Task: estimate the RPBE//r2SCAN+rVV10 result for the reaction Al* + TMEDA(g) → Al(TMEDA)* (TMEDA = tetramethylethylenediamine) at a top Al atom (originally bonded to 5 F) on amorphous AlF3 (1.39 nm² cell) (remark: not checked against measurements; a state may be metastable; one site of one small amorphous model).
Answer: ΔE_uptake of the ligand -0.48 eV

Q: What does ωB97M-V/SMD//B3LYP-D4 give for the third transition state in the aqueous oxidation of the Si-Si bond of SiF3-SiF3 (a cluster model of silicon) by HO2⁻ (3 further explicit waters, etchant at 1 mol/L, multistep oxidation; at this point: Si-O forms, Si-Si breaks, O-O breaks and 3 H transfers)?
A: The Wiberg bond order between the central Si and the leaving Si is 0.55, the IAO-derived charge of the silicon center is 1.72 e and the partial charge on the leaving silicon from intrinsic atomic orbital analysis is 1.53 e.

Task: estimate the DFT-r2SCAN result for a Ga atom (bonded to 5 O; 2.43 Å from the defect) at interstitial H (charge -1; as a hydroxyl; nearest metals Ga at 2.3 Å, Ga at 2.4 Å, Ga at 2.6 Å, Ga at 3.0 Å and In at 3.3 Å) in amorphous oxide of In and Ga in the atomic ratio 1:2 (remark: such values missed their lab check; a learned potential made the glass; metals trap two of the electrons, and in HSE06 such forms are almost never as stable as charge +1).
Answer: ⁷¹Ga quadrupole coupling constant (C_Q) -10.6 MHz and quadrupolar asymmetry 0.79

Task: estimate the r2SCAN on HSE06 geometries result for a Hf_Zr-C_O pair in monoclinic zirconium oxide (charge +3, spin 1/2, on the O site with 3 Zr at a mean 2.09 Å, about C1 symmetry, nucleus: Zr with 6 O at 2.06 to 2.21 Å and 1 C at 2.33 Å, 2.33 Å from the atom with the most spin) (remark: the isotropic part lacks core polarization; in a test radical the isotropic part was over 25% off the all-electron value).
Answer: axial hyperfine parameter b of ⁹¹Zr (defined by A∥ = a + 2b) -11.5 MHz

Q: What does DFT-r2SCAN give for Ba on Sr's site in Aurivillius-phase SrBi2Ta2O9 in Cmc21?
A: The Bader charge on Ba for defect charge state q = 0 is 1.56 e.

Q: What does r2SCAN+rVV10 give for an adsorbed Cr monomer on ML 1T-ZrS₂ (remark: may depend on the cell and k-mesh)?
A: The shortest adatom–S bond length at the saddle point of the hop with the lowest activation energy is 2.32 Å, the transition-state height above the clean surface's topmost atom, for the lowest-barrier hop is 1.29 Å, the net atomic charge from Bader analysis at the saddle of the easiest hop is 0.92 e and the size of the adatom's Hirshfeld spin moment at the activated state of the easiest hop is 4.35 Bohr magnetons.

Q: What does r2SCAN-D4/SMD//B3LYP-D4 give for the aqueous cleavage of the Ti-O bond of Ti(OH)F2-OTi(OH)3 (a cluster model of TiO2) by HF (3 further explicit waters, etchant at 1 mol/L, an alternative to the lowest path found, a path on which the metal first binds the new group) (remark: this method missed its lab check; the metal has fewer neighbors than in many solids, so may react far more easily than its film; the metal may hold too few waters; ωB97M-V's barriers on metals are below measured ones; forms with a further bridge, which can be much lower, were left out)?
A: The maximum Gibbs energy rise from the reactants or any minimum to a later transition state at 25 °C is 49.1 kJ/mol.

Q: What does r2SCAN molecular dynamics give for the recoil ejection of HfF from the surface of reconstructed F-terminated a-HfO₂ surface (kick along the outward normal to the group HfF as a whole with ligands that it shared with its neighbours, which has 4 Hf-O, 2 Hf-F and 1 F-Hf bonds to the surface and whose Hf lies 3.49 Å below the highest atom, 1.19 nm² cell at 0 K, one trajectory after a recoil of 26.12 eV, the departing fragment being the kicked atoms with any ligands that hung on them, less any that have broken away) (remark: a learned potential made the glass)?
A: The total on-site magnetic moment of the departing fragment's atoms at 10.21 fs is 0.00 Bohr magnetons, the total on-site magnetic moment of the departing fragment's atoms at 21.59 fs is 0.00 Bohr magnetons, the total on-site magnetic moment of the departing fragment's atoms at 33.96 fs is 0.00 Bohr magnetons, the total on-site magnetic moment of the departing fragment's atoms at 47.51 fs is 0.00 Bohr magnetons, the total on-site magnetic moment of the departing fragment's atoms at 60.82 fs is 0.00 Bohr magnetons and the total on-site magnetic moment of the departing fragment's atoms at 77.79 fs is 0.00 Bohr magnetons.

Q: What does ωB97M-V//ωB97X-D3(BJ) give for the reactant adduct in the vapor-phase protolysis step RhCl₂I + HI → RhClI₂ + HCl (triplet) (remark: not checked against measurements)?
A: The enthalpy change from the free reactants at 298 K is -60.4 kJ/mol.

Task: estimate the RPBE//r2SCAN+rVV10 result for the etch step CH2F2(g) → CH2F (on 1 La and 1 O) + F (on 3 La), with the surface's La-O formed (CH2F2 breaking its C-F bond) on bare (0001) surface of hexagonal La₂O₃ (1.20 nm² cell) (remark: not checked against measurements; a lower path may exist).
Answer: ΔE‡ relative to the adsorbed reactants 2.02 eV, barrier height relative to the separated reactants 2.13 eV, Ea,rev 3.18 eV and overall barrier height (largest energy of any state relative to any preceding state) 2.13 eV

Task: estimate the LAK ΔSCF on r2SCAN geometries result for a Zn atom (neighbours O at 1.92, 1.95 and 2.02 Å; H at 1.80 and 1.89 Å; nearest metal Ga at 3.11 Å; 1.79 Å from the defect) at an O vacancy holding two H (charge 0; as two H on metals; the missing O was bonded to 1 In, 1 Ga and 1 Zn; nearest metals Zn at 1.8 Å, Ga at 2.1 Å, In at 2.6 Å, Ga at 3.1 Å and Ga at 3.2 Å) in amorphous phase of In-Ga-Zn-O with 1:2:1 cation stoichiometry (remark: not checked against measurements; a learned potential made the glass).
Answer: Zn 2p core-level shift (CLS) from the mean Zn binding energy in the pristine film -0.11 eV

Q: What does r2SCAN on r2SCAN+rVV10 geometries give for a C atom (in C3H9O2Si; bonded to 3 H and Si) of the adsorbed product of the step O-H* + SiMe(OMe)3 → O-SiMe(OMe)2* + MeOH on α-cristobalite SiO₂(101) slab with single (Q3) silanols at a coverage of 4.9 nm⁻² (coverage 0.61 per nm²) (remark: the product may have lower forms)?
A: The ground-state QTAIM charge of C is -0.78 e, the net Bader charge of the core-ionized carbon atom, core-hole charge included is -1.42 e and the adsorbate Bader electron gain in the core-hole state (overstates charge transfer) is 0.08.